{"compound": "tin(II) iodide (SnI2)", "space_group": "P3m1, no. 156", "system": "+3.38% shear strain between [0001] and [1-100]", "method": "r2SCAN+rVV10", "strain energy per atom [meV/atom]": 0.951, "τ [GPa]": 0.220}
{"compound": "ScZrLiZn", "space_group": "P4mm", "method": "GGA-PBEsol", "remark": "without LO-TO splitting", "ω_max(Γ) [1/cm]": 373}
{"compound": "Cs1 Ge1 Hg1 Rb1 Se4", "space_group": "I-4, no. 82", "method": "GGA-PBEsol", "formation energy [eV per atom]": -0.68}
{"compound": "Cd1 P4 S1 Tl4", "space_group": "R3m, no. 160", "system": "at 1.5 GPa", "method": "r²SCAN", "lattice parameter a [Å]": 4.222, "c lattice constant [Å]": 51.65, "density ρ [g/cc]": 6.784, "average distance from each atom to its closest neighbor [Å]": 2.567, "smallest first-neighbour distance of sulfur [Å]": 2.592, "distance from S to its farthest first-shell neighbor [Å]": 2.593}